{"formula": "niobium telluride Nb3Te", "sg": "Pm-3n", "xc": "r2SCAN", "bulk modulus [GPa]": 175}
{"formula": "aluminum sulfide Al2S3", "sg": "I4_1md", "xc": "SevenNet-0 (machine-learned potential)", "bulk modulus [GPa]": 29}
{"formula": "ZnHgCdMgS4", "sg": "I-4", "xc": "r2SCAN", "bulk modulus [GPa]": 64}
{"formula": "Al2In3P2N2As", "sg": "Pm", "xc": "PET-OMAD-S (machine-learned potential)", "bulk modulus [GPa]": 88}
{"formula": "titanium iron cobalt antimonide Ti2FeCoSb2", "sg": "I-42d", "xc": "PET-OMat-S (machine-learned potential)", "bulk modulus [GPa]": 125}
{"formula": "Bi2La8AsP3Te2", "sg": "C2/m", "xc": "HSE06", "bulk modulus [GPa]": 65}
{"formula": "BaSrIrGa", "sg": "R3m", "xc": "PBEsol", "bulk modulus [GPa]": 24}
{"formula": "Zr2SeS", "sg": "Pc", "xc": "SevenNet-0+D3(BJ) (machine-learned potential)", "bulk modulus [GPa]": 142}
{"formula": "scandium rhodium platinum boride Sc2Rh4Pt2B", "sg": "I4/mmm", "xc": "PBEsol", "bulk modulus [GPa]": 224}
{"formula": "CaLaS2", "sg": "P4/mmm", "xc": "PBEsol", "bulk modulus [GPa]": 76}
{"formula": "Zr4C2SbS", "sg": "P-6m2", "xc": "PBEsol", "bulk modulus [GPa]": 162}
{"formula": "Sc-Ag-Au-Al compound Sc3AgAu2Al3", "sg": "P31c", "xc": "PET-OMAD-S (machine-learned potential)", "bulk modulus [GPa]": 100}
{"formula": "beryllium cadmium selenide BeCdSe2", "sg": "Pmn2_1", "xc": "PBEsol", "bulk modulus [GPa]": 61}
{"formula": "nickel platinum silicide NiPt3Si8", "sg": "Pm-3m", "xc": "MACE-MPA-0 (machine-learned potential)", "bulk modulus [GPa]": 146}
{"formula": "ZrMgLiNaSe4", "sg": "P2/m", "xc": "r2SCAN", "bulk modulus [GPa]": 46}
{"formula": "copper aluminum gallium telluride Cu4Al3GaTe8", "sg": "C2", "xc": "SevenNet-0 (machine-learned potential)", "bulk modulus [GPa]": 50}
{"formula": "AlIn4P3Sb2", "sg": "I-4m2", "xc": "PBEsol", "bulk modulus [GPa]": 58}
{"formula": "strontium palladium gallium silicide SrPd2GaSi", "sg": "P4/nmm", "xc": "PBEsol", "bulk modulus [GPa]": 100}
{"formula": "Pd5Pt7Al4", "sg": "Amm2", "xc": "PET-OMat-S (machine-learned potential)", "bulk modulus [GPa]": 187}
{"formula": "silver gold cadmium oxide AgAuCdO4", "sg": "P-1", "xc": "MACE-MPA-0 (machine-learned potential)", "bulk modulus [GPa]": 94}
{"formula": "strontium palladium phosphide SrPd2P4", "sg": "I4/mmm", "xc": "PET-OMAD-S (machine-learned potential)", "bulk modulus [GPa]": 103}
{"formula": "Ag-Cu-Au-Sn compound AgCuAu2Sn2", "sg": "Cmme", "xc": "PET-OMat-S (machine-learned potential)", "bulk modulus [GPa]": 85}
{"formula": "TaMo3W2Al2", "sg": "I4mm", "xc": "HSE06", "bulk modulus [GPa]": 239}
{"formula": "Cd2Sn2PSb3", "sg": "C2", "xc": "PBEsol", "bulk modulus [GPa]": 47}
{"formula": "La4PSeS2", "sg": "I-4m2", "xc": "SevenNet-l3i5 (machine-learned potential)", "bulk modulus [GPa]": 74}
{"formula": "Sr-Pd-Al compound SrPd2Al", "sg": "P6_3/mmc", "xc": "PBEsol", "bulk modulus [GPa]": 60}
{"formula": "Mn-Fe-Al compound MnFeAl", "sg": "P4/nmm", "xc": "PET-OMat-S (machine-learned potential)", "bulk modulus [GPa]": 165}
{"formula": "rubidium cadmium tin telluride Rb2CdSnTe4", "sg": "I-42m", "xc": "PET-OMAD-S (machine-learned potential)", "bulk modulus [GPa]": 16}
{"formula": "scandium tin bismuth nitride Sc4SnBiN2", "sg": "P-6m2", "xc": "PET-OMat-S (machine-learned potential)", "bulk modulus [GPa]": 101}
{"formula": "La-Cu-Zn compound La3Cu2Zn", "sg": "P4/mmm", "xc": "PET-OMAD-S (machine-learned potential)", "bulk modulus [GPa]": 58}
{"formula": "LaLu3O6", "sg": "Cm", "xc": "HSE06", "bulk modulus [GPa]": 138}
{"formula": "Ag-In-Sn compound AgInSn", "sg": "P2/m", "xc": "MACE-MPA-0 (machine-learned potential)", "bulk modulus [GPa]": 44}